formula, system, theory, remark, Si–O separation at the saddle point for the bond that forms [angstrom], Cl–Si separation at the saddle point for the bond that forms [angstrom], d_TS(Si–Cl) of the bond cleaved in the reaction [angstrom], d_TS(O–Si) of the bond cleaved in the reaction [angstrom], lower bound on the imaginary frequency of the transition state [cm-1], zero-point energy difference between the transition state and the separated reactants [eV]
"dried a-SiO2 with strained, exposed Si sites and 1.4 free OH/nm²", "reaction SiCl4 → SiCl3* + Cl* (opening one of the surface's Si-O bonds), 1.45 nm² cell", r2SCAN+rVV10, one patch of a glass that a learned potential made; the slab has a lower form, 2.21, 2.31, 2.15, 1.81, 125, 0.00